DFT results

Q: What does ωB97X-D3(BJ) give for gaseous Sc(NHMe)3⁻ (doublet, anion of: tris(methylamido)scandium) (remark: the ion is at best metastable)?
A: The zero-point energy E_ZP is 4.283 eV.

Q: What does GGA-PBEsol give for the band of the bend of OH bonded to Hf (mixed with the torsion of OH bonded to Si; one mode per cell) at the reacting site after the step Hf-O-H* + TiCl4 → Hf-O-TiCl3* + HCl (earlier: HfCl4 binds at O-H and loses Cl as HCl, then H2O replaces the grafted group's Cl with OH, releasing HCl (three times)) on (101) surface of α-cristobalite SiO2 with 4.9 Q³ silanols/nm² (1.6 nm² cell) (remark: such values missed their lab check in r2SCAN+rVV10; the product may have lower forms)?
A: The harmonic wavenumber is 486 cm^-1.

Q: What does PBEsol + Kubo-Greenwood give for randomly distributed Ni vacancies in cubic Ni3Al [Pm-3m, #221] (12.0 per 100 lattice sites, or 16% of the Ni sites, begun with parallel moments, atoms at rest, averaged over directions) (remark: spin-orbit coupling, which is left out, would probably raise it; any ferromagnetism of this host is weak, and may not be real; a cell changed shape, which a film might not allow)?
A: The spin-up residual resistivity (spin parallel to the initial moments) is 130 micro-ohm cm and the single-spin-channel residual resistivity ρ_0 (spin antiparallel to the initial magnetisation) is 140 micro-ohm cm.

Task: estimate the HISS result for an O vacancy near the SiO2/Si0.75Ge0.25(110) interface, Si0.75Ge0.25 coherently strained to Si (3.4 Å into the amorphous SiO2 from interface 2, at a site bonded to 2 Si) (remark: one site in one model; shallow levels aren't counted).
Answer: q (E_VBM ≤ E_F ≤ E_CBM, Si0.75Ge0.25) 0.00 e